1. rhombohedral Ir2Sc4Si (space group R-3m, rhombohedral): r2SCAN mean interband ε2 from 800 to 2500 nm 25